Simulation summary

We ran HSE12 on TbRu2B2 (space group I4/mmm) and found that its calculated band gap is 0.00 eV.

When ordered Hg0.5Cd0.5Se0.25Te0.75 (space group Amm2) is calculated with MS2, the calculated band gap is 0.00 eV.